DFT results

gas-phase dissociative ionization e⁻ + PH(NMe2) → PH + NMe2⁺ (rearranged) + 2 e⁻ by r2SCAN-D4//ωB97X-D3(BJ) (remark: not checked against measurements) => thermodynamic energy threshold E_thr at 0 K 8.73 eV
Mg-decorated Mo(110)–bcc Ta(110) coincidence interface, one solute atom per 0.63 nm², matched at 9:8 surface cells, rotated by 19.5°, Ta strained by 1.1% and 1.1% by PBEsol (remark: the same calculation in r2SCAN missed its lab check; an idealized interface, with no sites tried inside the Ta; an atom of the conductor has entered the other material) => effect of solute on work of separation, per solute atom, Rice-Wang (positive = cohesion-enhancing, negative = embrittling), Mo-side fracture surface carrying the solute -2.60 eV
H in place of one Si atom in the top plane of the Si-terminated C49-TiSi2(021) surface, axes a < c < b, H sits at the side of the vacancy, whose formation is included by rev-vdW-DF2 (remark: this method missed its lab check on pure metals; the real surface would probably be partly covered by its own adatoms) => substitutional energy of H in place of Si (H from ½ H2 gas, Si to bulk Si) 0.06 eV, E_seg (vs. equivalent site 5.4 Å deep, negative when this site is preferred) -1.41 eV
Ta2AlC (P63/mmc), Zn diffusing by the vacancy mechanism, on Al's site, paired with a vacancy of Al by r2SCAN => magnetic moment of Zn in the lowest-energy state 0 μ_B, defect-induced volume change upon relaxation, lowest-energy state -0.9 Å3, nearest zinc-tantalum separation in the lowest-energy state 2.84 angstrom, nearest zinc-aluminum separation in the lowest-energy state 3.06 angstrom
Si, Te–Se complex (Te_{Si}–Se_{Si}), in its lowest form at each charge by HSE06 (remark: a charge isn't stable at this strain) => E_v-referenced +1/0 charge-state transition energy at +2% biaxial strain in the (001) plane, most favourable orientation 0.837 eV
interstitial H near the interface of orthorhombic HfO2(100) on amorphous SiO2, 1.0 Å into the amorphous SiO2 from interface 2, bonded to 1 O at charge +1, bonded to 1 Hf + 1 Si at charge -1, Fermi level at the VBM of orthorhombic HfO2, against H2 molecules by r2SCAN (remark: one site in one model; the H stays a proton, with its electrons on the stack's own atoms; not checked against measurements) => defect formation energy in charge state 0 1.10 eV
a Si dangling bond (backed by two Si and one O) with added O near the interface of HfO2 on Si(001), 0.6 Å into the Si from interface 2, the lower (001) face of Si against HfO2 by r2SCAN (remark: one site in one model; the site was built around H, so may be tight; a lower structure may be missing; the passivant also bonds to other atoms; not checked against measurements) => passivation reaction energy referenced to molecular O2 (E_F at Si mid-gap, negative = exothermic) -4.52 eV, ΔE_pass for H2O → H2 passivation (exothermic < 0), E_F at midgap of Si -2.04 eV
3-atom Pd cluster on θ-TaN(0001) terminated by one monolayer of NH in the next N positions, lowest form found, unreacted with the surface by RPBE (remark: the same calculation in r2SCAN+rVV10 missed its lab check; a cluster changed between flat and heaped in this method; an idealized termination; the flat form isn't level) => cluster binding energy per atom vs. separated adatoms on the surface (positive = bound) 0.90 eV, cohesive energy per atom of the adsorbed cluster, including its bonding to the surface, vs. free atoms (positive = bound) 1.24 eV
β-Ga2O3 (C2/m), Li–Be complex (Li_{i}–Be_{Ga}), charge +1, spin 1/2, on the Ga site with 4 O at a mean 1.84 Å, about Cs symmetry, nucleus: O with 1 Be at 1.56 Å and 2 Ga at 1.83 to 1.94 Å, 2.93 Å from the atom with the most spin, mean of 2 alike by r2SCAN on HSE06 geometries (remark: in a test radical the isotropic part was over 25% off the all-electron value) => ¹⁷O hyperfine coupling (A_xx + A_yy + A_zz)/3 -5.73 MHz, uniaxial hyperfine constant b of the oxygen-17 nucleus (A∥ = a + 2b) -7.67 MHz
reaction Ru(tmm)(CO)3* → Ru(tmm)(CO)2* + CO* on Ru(10-15) precovered with 8.9 CO per nm², 1.69 nm² cell, tmm: trimethylenemethane by harmonic transition-state theory on rev-vdW-DF2 (remark: this method missed its lab check on clean surfaces' barriers; an adsorbed state may be short-lived; may be too fast, as any rise to the separated fragments isn't counted) => log10 of the rate constant of the forward reaction in s⁻¹ at 200 °C 11.6, log10 of the rate constant of the forward reaction in s⁻¹ at 300 °C 11.8, log10 of the rate constant of the forward reaction in s⁻¹ at 400 °C 11.9
gas-phase dissociative electron attachment e⁻ + Ru(vtms)(CO)4 → Ru(vtms)(CO)3⁻ (rearranged) + CO, vtms: vinyltrimethylsilane by B2GP-PLYP-D3(BJ)//ωB97X-D3(BJ) (remark: not checked against measurements) => thermodynamic energy threshold E_thr at 0 K -0.51 eV
4H-SiC (P63mc), Al on Si's site next to F on C's site, 4H polytype, charge 0, on the C site with 4 Si at 1.89 Å and the Si site with 4 C at 1.89 to 1.90 Å, atom: Al with 1 F at 1.85 Å and 3 C at 1.93 to 1.95 Å, part of the defect by r2SCAN => net Bader charge on Al in the ground state 2.32 e